Relaxed structures from a DFT study of O on C's site at the Si core of the 90° Shockley partial in SiC (F-43m)

They can include metastable forms and reference structures, such as a clean host or a free molecule. Learned potentials proposed many of the starting structures, and made any amorphous part.

The defect in the dipole's cell (C287OSi288, charge +3, net moment 1 μB), relaxed in r2SCAN:
576
Lattice="15.0888 -15.1411 0.0158 16.9147 15.1411 -0.0209 0 0 12.3218" pbc="T T T"
Si 17.44 -12.255 0.026
C 12.053 -10.415 0.012
C 17.39 -10.383 0.01
Si 13.831 -9.775 0.011
C 8.444 -7.891 0.021
C 13.821 -7.881 0.007
Si 10.242 -7.251 0.006
Si 15.605 -7.248 0.006
C 15.643 -5.359 0.003
C 20.927 -5.376 0.005
Si 6.614 -4.763 0.03
Si 22.702 -4.782 0.021
C 22.754 -2.899 0.022
C 27.851 -2.915 0.007
C 6.547 -2.84 0.029
Si 2.888 -2.193 0.028
C 2.66 -0.298 0.023
Si 0.804 0.336 0.004
C 16.27 2.212 -0.005
C 27.269 2.156 0.006
Si 29.04 2.83 -0.004
Si 12.818 2.901 -0.002
C 18.149 4.734 -0.001
C 23.547 4.677 0.03
C 12.86 4.763 0.003
Si 19.946 5.347 0.005
Si 25.35 5.318 0.007
Si 14.627 5.38 0.001
C 9.338 7.244 -0.004
C 14.636 7.257 0.005
C 19.965 7.25 0.003
Si 11.105 7.856 0.018
Si 16.401 7.889 0
Si 21.753 7.864 0.011
C 11.084 9.716 0.046
C 16.37 9.779 -0.004
C 21.735 9.778 0.003
Si 12.83 10.357 0.005
Si 18.13 10.411 -0.001
C 18.052 12.307 -0.016
Si 14.474 12.909 -0.017
Si 6.062 0.416 0.079
Si 10.901 0.496 0.123
Si 23.542 2.749 0.065
Si 24.525 -2.323 0.17
C 25.059 -0.5 0.607
Si 8.79 0.503 1.167
C 26.594 -0.494 1.317
C 13.053 -12.934 1.548
C 20.028 -10.361 1.53
C 11.129 -7.888 1.549
C 16.489 -7.878 1.546
C 21.774 -7.877 1.537
Si 12.929 -7.255 1.548
Si 23.546 -7.287 1.549
Si 18.259 -7.242 1.544
C 12.965 -5.352 1.546
C 18.291 -5.364 1.542
Si 9.374 -4.675 1.513
Si 14.773 -4.728 1.544
Si 20.067 -4.748 1.544
C 20.148 -2.866 1.538
C 14.876 -2.835 1.544
C 9.407 -2.735 1.452
Si 11.342 -2.154 1.522
Si 16.697 -2.202 1.536
C 22.169 -0.382 1.487
C 16.929 -0.316 1.521
Si 13.495 0.334 1.548
Si 18.759 0.312 1.495
Si 30.176 0.315 1.512
C 3.254 2.238 1.536
C 13.639 2.221 1.536
C 18.955 2.2 1.526
C 8.437 2.316 1.464
Si 20.792 2.801 1.533
Si 4.966 2.922 1.528
Si 15.422 2.853 1.536
Si 10.196 2.953 1.521
C 15.49 4.738 1.54
C 20.843 4.707 1.543
C 26.243 4.662 1.541
C 10.213 4.795 1.536
Si 6.693 5.415 1.509
Si 11.987 5.386 1.542
Si 17.272 5.368 1.54
C 17.289 7.26 1.541
Si 13.748 7.876 1.546
Si 19.069 7.885 1.542
C 13.717 9.751 1.548
C 19.044 9.786 1.538
Si 15.465 10.396 1.537
Si 20.818 10.417 1.544
C 15.381 12.283 1.523
Si 17.116 12.931 1.527
C 16.907 14.824 1.519
Si 14.807 -12.288 1.556
C 14.736 -10.402 1.55
Si 11.129 -9.808 1.554
Si 16.498 -9.759 1.552
Si 7.547 -7.255 1.565
C 23.543 -5.443 1.557
C 7.557 -5.312 1.56
Si 25.293 -4.835 1.624
C 3.83 -2.818 1.561
Si 21.925 -2.271 1.552
Si 26.968 -2.329 1.555
Si 5.601 -2.162 1.585
C 5.321 -0.266 1.599
C 11.74 -0.296 1.575
Si 3.468 0.362 1.581
Si 26.267 2.721 1.553
Si 22.652 5.317 1.569
C 11.988 7.245 1.555
C 22.667 7.245 1.552
C 25.266 -2.994 1.715
C 24.383 2.105 1.657
Si 23.919 0.23 1.869
C 9.085 -0.278 2.892
Si 8.6 -2.111 3.026
C 29.288 -0.336 3.012
Si 21.339 0.268 3.017
Si 27.402 0.264 2.963
Si 7.57 2.961 3.012
C 7.575 4.805 3.041
C 15.714 -12.923 3.093
Si 17.454 -12.274 3.1
C 12.049 -10.423 3.09
C 17.393 -10.396 3.089
Si 13.829 -9.78 3.089
Si 19.143 -9.749 3.083
C 8.443 -7.89 3.101
C 13.822 -7.885 3.086
C 19.13 -7.883 3.082
Si 15.605 -7.251 3.085
Si 20.894 -7.266 3.08
Si 10.237 -7.24 3.086
C 15.644 -5.362 3.083
C 20.903 -5.413 3.083
C 10.257 -5.305 3.073
Si 22.67 -4.842 3.091
Si 6.651 -4.653 3.1
Si 12.083 -4.709 3.085
Si 17.431 -4.731 3.081
C 22.677 -3.018 3.088
C 27.854 -2.902 3.102
C 12.161 -2.806 3.09
C 17.532 -2.844 3.078
C 6.648 -2.671 3.093
Si 2.867 -2.201 3.099
Si 14.026 -2.193 3.085
Si 19.326 -2.221 3.075
C 2.637 -0.306 3.098
C 14.287 -0.308 3.1
C 19.541 -0.334 3.054
Si 0.823 0.33 3.079
Si 16.104 0.327 3.079
Si 10.864 0.355 3.072
C 11.007 2.239 3.055
C 16.277 2.213 3.075
C 21.655 2.156 3.096
C 27.244 2.162 3.066
C 5.816 2.349 3.067
Si 18.084 2.841 3.071
Si 29.029 2.818 3.062
Si 12.787 2.862 3.068
C 12.842 4.737 3.08
C 18.155 4.735 3.077
C 23.544 4.677 3.13
Si 25.351 5.317 3.089
Si 9.34 5.408 3.07
Si 14.617 5.367 3.079
Si 19.954 5.353 3.082
C 14.628 7.246 3.084
C 9.337 7.255 3.081
C 19.976 7.263 3.081
Si 11.108 7.852 3.1
Si 16.395 7.882 3.081
Si 21.769 7.893 3.088
C 11.093 9.701 3.128
C 16.363 9.771 3.077
C 21.764 9.826 3.079
Si 12.829 10.36 3.094
Si 18.123 10.403 3.077
C 18.033 12.296 3.067
Si 14.469 12.917 3.057
Si 6.014 0.508 3.218
Si 23.531 2.751 3.186
Si 24.358 -2.347 3.267
C 23.844 -0.514 3.731
Si 8.116 0.525 4.241
C 22.304 -0.502 4.403
C 26.738 -0.381 4.548
C 8.429 2.326 4.547
C 13.038 -12.938 4.624
Si 14.801 -12.295 4.63
C 14.732 -10.407 4.63
C 20.028 -10.36 4.631
Si 11.147 -9.785 4.631
Si 16.497 -9.765 4.628
C 11.139 -7.875 4.624
C 16.486 -7.883 4.625
C 21.777 -7.876 4.62
Si 23.547 -7.277 4.636
Si 7.542 -7.244 4.639
Si 12.934 -7.25 4.625
Si 18.256 -7.247 4.622
C 12.97 -5.351 4.62
C 18.286 -5.372 4.622
C 23.546 -5.427 4.644
C 7.55 -5.303 4.636
Si 20.061 -4.762 4.621
Si 9.366 -4.675 4.624
Si 14.775 -4.729 4.622
C 20.135 -2.89 4.619
C 3.816 -2.83 4.628
C 14.88 -2.838 4.621
C 9.402 -2.739 4.62
Si 21.908 -2.328 4.61
Si 26.963 -2.272 4.632
Si 5.581 -2.154 4.635
Si 11.297 -2.17 4.643
Si 16.698 -2.203 4.618
C 16.928 -0.317 4.618
Si 13.454 0.347 4.632
Si 18.739 0.316 4.601
Si 30.152 0.311 4.573
C 3.254 2.232 4.626
C 13.624 2.224 4.616
C 18.942 2.205 4.615
Si 20.773 2.816 4.62
Si 26.338 2.802 4.638
Si 4.971 2.921 4.62
Si 10.184 2.915 4.581
Si 15.422 2.852 4.613
C 15.487 4.736 4.619
C 20.836 4.719 4.627
C 26.279 4.707 4.623
C 10.211 4.77 4.606
Si 22.645 5.332 4.65
Si 6.695 5.412 4.592
Si 11.981 5.377 4.62
Si 17.273 5.365 4.618
C 11.986 7.237 4.636
C 17.288 7.256 4.62
C 22.663 7.256 4.632
Si 13.747 7.87 4.625
Si 19.068 7.882 4.621
C 13.718 9.742 4.627
C 19.04 9.78 4.615
Si 15.463 10.396 4.616
Si 20.814 10.415 4.616
C 15.375 12.286 4.603
Si 17.11 12.931 4.604
C 16.896 14.825 4.588
Si 25.303 -4.824 4.683
C 25.281 -2.974 4.739
C 5.19 -0.283 4.701
C 11.567 -0.278 4.672
Si 3.425 0.346 4.657
C 24.557 2.139 4.742
Si 24.989 0.256 4.954
C 7.891 -0.279 5.985
Si 21.512 0.258 6.047
Si 8.342 -2.156 6.101
C 19.628 -0.337 6.101
C 29.368 -0.339 6.129
Si 27.568 0.262 6.083
C 21.687 2.157 6.137
C 11.04 2.334 6.148
Si 7.582 2.952 6.096
C 7.576 4.795 6.129
Si 9.343 5.397 6.144
C 18.038 12.3 6.149
Si 14.474 12.908 6.145
C 15.708 -12.923 6.172
Si 17.448 -12.271 6.17
C 12.053 -10.415 6.172
C 17.392 -10.391 6.168
Si 13.832 -9.775 6.17
Si 19.141 -9.73 6.16
C 8.443 -7.887 6.178
C 13.821 -7.881 6.167
C 19.136 -7.864 6.162
Si 10.241 -7.249 6.165
Si 15.605 -7.249 6.165
Si 20.905 -7.246 6.16
C 15.643 -5.36 6.164
C 20.928 -5.378 6.165
C 10.271 -5.331 6.152
Si 22.702 -4.782 6.182
Si 6.603 -4.703 6.171
Si 12.092 -4.722 6.16
Si 17.432 -4.73 6.162
C 22.755 -2.899 6.183
C 27.851 -2.916 6.169
C 6.537 -2.795 6.175
C 12.188 -2.824 6.158
C 17.536 -2.842 6.159
Si 2.874 -2.197 6.171
Si 14.033 -2.201 6.16
Si 19.337 -2.219 6.151
C 2.627 -0.306 6.2
C 14.272 -0.313 6.161
Si 0.809 0.329 6.165
Si 16.09 0.326 6.15
Si 6.061 0.388 6.199
Si 10.975 0.509 6.234
C 16.267 2.213 6.156
C 27.269 2.156 6.167
C 5.872 2.263 6.153
Si 18.077 2.843 6.153
Si 23.542 2.75 6.226
Si 29.04 2.829 6.155
Si 12.822 2.903 6.154
C 18.149 4.734 6.16
C 23.547 4.678 6.19
C 12.854 4.761 6.162
Si 25.35 5.32 6.166
Si 14.626 5.379 6.161
Si 19.947 5.351 6.165
C 9.34 7.244 6.157
C 14.633 7.254 6.165
C 19.966 7.253 6.164
Si 11.105 7.857 6.179
Si 16.399 7.886 6.16
Si 21.755 7.879 6.168
C 11.084 9.716 6.207
C 16.366 9.775 6.157
C 21.736 9.791 6.16
Si 12.829 10.357 6.166
Si 18.127 10.406 6.154
Si 24.525 -2.323 6.331
C 25.06 -0.5 6.767
Si 8.74 0.528 7.409
C 26.594 -0.494 7.478
C 9.409 -2.742 7.618
C 22.17 -0.382 7.648
C 8.434 2.325 7.636
C 13.053 -12.934 7.709
Si 14.806 -12.288 7.709
C 14.736 -10.402 7.71
C 20.027 -10.356 7.692
Si 11.129 -9.809 7.713
Si 16.498 -9.758 7.705
C 11.129 -7.888 7.708
C 16.489 -7.878 7.705
C 21.775 -7.877 7.698
Si 7.545 -7.255 7.719
Si 12.929 -7.256 7.708
Si 23.547 -7.286 7.709
Si 18.259 -7.242 7.703
C 12.964 -5.352 7.707
C 18.291 -5.364 7.702
C 23.544 -5.443 7.719
C 7.555 -5.308 7.703
Si 9.374 -4.68 7.672
Si 14.773 -4.73 7.705
Si 20.067 -4.748 7.704
C 20.149 -2.867 7.698
C 3.834 -2.812 7.719
C 14.875 -2.836 7.704
Si 21.925 -2.271 7.713
Si 26.968 -2.329 7.716
Si 5.605 -2.155 7.725
Si 11.327 -2.174 7.681
Si 16.697 -2.204 7.697
C 11.678 -0.297 7.735
C 16.925 -0.317 7.684
Si 13.485 0.345 7.706
Si 18.759 0.312 7.657
Si 30.174 0.315 7.675
Si 3.47 0.367 7.719
C 3.256 2.241 7.697
C 13.629 2.224 7.697
C 18.953 2.2 7.687
Si 26.267 2.721 7.713
Si 20.792 2.801 7.693
Si 4.968 2.93 7.672
Si 15.422 2.855 7.698
Si 10.198 2.955 7.694
C 15.488 4.738 7.701
C 20.843 4.707 7.703
C 26.243 4.662 7.7
C 10.212 4.792 7.697
Si 22.652 5.317 7.728
Si 6.692 5.416 7.666
Si 11.987 5.386 7.705
Si 17.272 5.368 7.7
C 11.987 7.243 7.716
C 22.667 7.246 7.71
C 17.289 7.26 7.702
Si 13.748 7.875 7.707
Si 19.069 7.886 7.701
C 13.717 9.751 7.71
C 19.045 9.788 7.698
Si 15.465 10.396 7.697
Si 20.819 10.421 7.693
C 15.38 12.283 7.688
Si 17.115 12.932 7.686
C 16.904 14.824 7.685
Si 25.294 -4.835 7.785
C 5.345 -0.258 7.814
C 24.383 2.105 7.817
C 25.266 -2.994 7.876
Si 23.92 0.23 8.029
C 9.051 -0.274 9.084
Si 27.401 0.264 9.124
Si 17.446 -12.256 9.244
C 17.391 -10.387 9.247
Si 13.829 -9.779 9.248
Si 19.142 -9.741 9.239
C 13.822 -7.885 9.247
C 19.13 -7.879 9.243
Si 15.605 -7.251 9.245
Si 20.894 -7.264 9.24
Si 10.238 -7.243 9.246
C 15.644 -5.363 9.243
C 20.904 -5.412 9.244
C 10.257 -5.308 9.234
Si 6.662 -4.714 9.249
Si 12.084 -4.711 9.246
Si 17.432 -4.731 9.242
C 22.677 -3.018 9.249
C 12.158 -2.805 9.249
C 17.533 -2.845 9.238
C 6.664 -2.679 9.248
Si 2.881 -2.192 9.242
Si 14.022 -2.196 9.245
Si 19.326 -2.222 9.236
Si 8.621 -2.122 9.191
C 19.541 -0.334 9.214
C 29.285 -0.335 9.174
Si 0.816 0.338 9.236
Si 16.095 0.328 9.236
Si 21.339 0.267 9.178
C 11.002 2.24 9.224
C 16.273 2.213 9.235
C 27.244 2.162 9.226
C 5.809 2.361 9.23
Si 18.082 2.84 9.232
Si 29.029 2.819 9.222
Si 12.787 2.863 9.239
Si 7.574 2.974 9.19
C 12.84 4.737 9.243
C 18.153 4.735 9.238
C 7.573 4.81 9.205
Si 25.351 5.314 9.248
Si 9.341 5.409 9.235
Si 14.617 5.367 9.242
Si 19.953 5.35 9.243
C 14.629 7.247 9.245
C 9.337 7.254 9.242
C 19.975 7.262 9.241
Si 16.397 7.885 9.241
Si 21.769 7.88 9.246
C 16.367 9.775 9.239
C 21.765 9.819 9.238
Si 18.127 10.409 9.232
C 18.048 12.306 9.231
Si 14.469 12.918 9.218
C 15.714 -12.918 9.252
C 12.049 -10.422 9.251
C 8.443 -7.893 9.257
Si 22.671 -4.842 9.251
C 27.854 -2.902 9.264
C 2.666 -0.294 9.267
C 14.262 -0.309 9.258
Si 10.845 0.363 9.267
C 21.654 2.155 9.256
Si 23.531 2.75 9.347
C 23.544 4.676 9.29
Si 11.108 7.851 9.262
C 11.093 9.7 9.289
Si 12.829 10.36 9.255
Si 24.358 -2.347 9.428
Si 6.011 0.55 9.359
C 23.844 -0.514 9.892
Si 8.079 0.511 10.448
C 22.303 -0.501 10.564
C 26.737 -0.381 10.709
Si 30.15 0.314 10.733
C 8.421 2.313 10.716
C 16.901 14.829 10.748
C 13.039 -12.936 10.785
Si 14.799 -12.291 10.79
C 14.732 -10.404 10.791
C 20.025 -10.35 10.792
Si 11.147 -9.786 10.792
Si 16.495 -9.761 10.789
C 11.139 -7.876 10.786
C 16.486 -7.88 10.787
C 21.776 -7.873 10.782
Si 7.547 -7.263 10.801
Si 12.934 -7.25 10.786
Si 23.547 -7.276 10.798
Si 18.256 -7.245 10.783
C 12.97 -5.351 10.781
C 18.286 -5.371 10.783
C 23.546 -5.426 10.804
C 7.555 -5.321 10.798
Si 20.061 -4.761 10.782
Si 25.303 -4.823 10.844
Si 9.374 -4.683 10.787
Si 14.776 -4.729 10.782
C 20.135 -2.89 10.78
C 3.853 -2.794 10.789
C 14.88 -2.838 10.779
C 9.404 -2.74 10.785
Si 5.664 -2.479 10.788
Si 21.907 -2.327 10.771
Si 26.962 -2.272 10.793
Si 11.305 -2.161 10.81
Si 16.697 -2.203 10.777
C 11.56 -0.273 10.847
C 16.923 -0.317 10.774
Si 13.431 0.345 10.805
Si 18.736 0.316 10.759
Si 3.338 0.424 10.813
C 13.626 2.222 10.779
C 18.941 2.205 10.775
C 3.242 2.267 10.785
Si 20.772 2.814 10.781
Si 26.338 2.801 10.799
Si 4.966 2.946 10.784
Si 10.188 2.908 10.764
Si 15.42 2.851 10.776
C 15.488 4.737 10.78
C 20.835 4.717 10.788
C 26.278 4.707 10.784
C 10.207 4.766 10.769
Si 22.645 5.326 10.811
Si 6.695 5.419 10.758
Si 11.981 5.375 10.786
Si 17.273 5.365 10.779
C 11.986 7.236 10.798
C 22.663 7.25 10.793
C 17.291 7.261 10.781
Si 13.748 7.87 10.787
Si 19.071 7.88 10.782
C 13.72 9.744 10.788
C 19.045 9.792 10.776
Si 15.465 10.398 10.777
Si 20.822 10.386 10.78
C 15.38 12.29 10.764
Si 17.116 12.936 10.765
C 25.281 -2.973 10.9
O 5.081 -0.05 10.852
C 24.557 2.139 10.902
Si 24.988 0.256 11.115
C 7.762 -0.306 12.117
Si 21.511 0.258 12.207
Si 27.567 0.263 12.243
C 15.708 -12.919 12.333
Si 19.14 -9.726 12.328
C 19.135 -7.862 12.324
Si 20.905 -7.244 12.323
C 10.272 -5.332 12.315
Si 12.094 -4.72 12.323
Si 17.432 -4.729 12.323
C 12.193 -2.825 12.319
C 17.535 -2.841 12.319
Si 8.344 -2.161 12.263
Si 14.036 -2.198 12.32
Si 19.336 -2.219 12.311
C 14.283 -0.313 12.318
C 19.627 -0.337 12.26
C 29.368 -0.338 12.289
Si 16.089 0.326 12.308
C 21.686 2.156 12.298
C 5.861 2.259 12.302
C 11.057 2.339 12.313
Si 18.076 2.842 12.314
Si 7.585 2.952 12.268
C 7.572 4.795 12.289
Si 9.342 5.396 12.309
